DFT results

HSE06 hybrid DFT predicts that Li2Ba2SbBi (11-20) (P-6m2, hexagonal) (film thickness 7.4 Å) has a theoretical band gap Eg of 0.62 eV.
r²SCAN+SOC predicts that TaNb2WC4 (11-20) (R3m, rhombohedral) (film thickness 6.3 Å) has a theoretical band gap Eg of 0.00 eV.